DFT-r2SCAN predicts that tetragonal Pd3Ag (I4/mmm) has a shear modulus of 50 GPa and a Young's modulus of 137 GPa. r2SCAN+rVV10 predicts that monoclinic SrYF5 (C2/c) has a shear modulus of 36 GPa and a Young's modulus of 94 GPa. DFT-r2SCAN predicts that orthorhombic La2Rh5B4 (Fmmm) has a shear modulus of 91 GPa and a Young's modulus of 234 GPa. DFT-r2SCAN gives monoclinic BeHf6N4 (C2/m) a shear modulus of 136 GPa and a Young's modulus of 335 GPa. DFT-r2SCAN predicts that tetragonal VPt (P4/mmm) has a shear modulus of 137 GPa and a Young's modulus of 341 GPa. DFT-r2SCAN predicts that hexagonal Sc3In has a shear modulus of 43 GPa and a Young's modulus of 107 GPa. DFT-r2SCAN predicts that Sr4Zr3TiO12 (P-1) has a shear modulus of 90 GPa and a Young's modulus of 229 GPa. DFT-r2SCAN predicts that NaSmGeO4 (Pnma) has a shear modulus of 42 GPa and a Young's modulus of 109 GPa. DFT-r2SCAN gives hexagonal YMnO3 (P6_3cm) a shear modulus of 77 GPa and a Young's modulus of 201 GPa. r2SCAN+rVV10 gives BiAuTe (C2/m) a shear modulus of 17 GPa and a Young's modulus of 42 GPa. r2SCAN+rVV10 gives hexagonal MgAuGa (P-62m) a shear modulus of 37 GPa and a Young's modulus of 98 GPa. DFT-r2SCAN predicts that orthorhombic GdPd5 (Cmmm) has a shear modulus of 47 GPa and a Young's modulus of 127 GPa. r2SCAN+U gives GeMoO4 (C2/m) a shear modulus of 108 GPa and a Young's modulus of 282 GPa. r2SCAN+rVV10 gives orthorhombic RuZnB (Fddd) a shear modulus of 37 GPa and a Young's modulus of 104 GPa. r2SCAN+rVV10 predicts that CaCdO2 (R-3m) has a shear modulus of 62 GPa and a Young's modulus of 162 GPa. DFT-r2SCAN predicts that tetragonal PrNi2GeP (P4/nmm) has a shear modulus of 62 GPa and a Young's modulus of 160 GPa. r2SCAN+rVV10 gives monoclinic HfTe3 (P2_1/m) a shear modulus of 20 GPa and a Young's modulus of 50 GPa. DFT-PBEsol predicts that Zr2CN (R-3m) has a shear modulus of 181 GPa and a Young's modulus of 439 GPa. DFT-r2SCAN predicts that monoclinic AuSi7O16 (C2) has a shear modulus of 37 GPa and a Young's modulus of 82 GPa. r2SCAN+rVV10 predicts that trigonal TlGaS (P31m) has a shear modulus of 16 GPa and a Young's modulus of 43 GPa. DFT-r2SCAN predicts that LiNO3 (R-3c) has a shear modulus of 31 GPa and a Young's modulus of 76 GPa. DFT-r2SCAN predicts that rhombohedral Mg3RuO6 (R-3) has a shear modulus of 63 GPa and a Young's modulus of 165 GPa. DFT-r2SCAN predicts that SrSc2S4 (Pnma) has a shear modulus of 43 GPa and a Young's modulus of 109 GPa. DFT-r2SCAN predicts that GdScO2 (R-3m) has a shear modulus of 103 GPa and a Young's modulus of 252 GPa.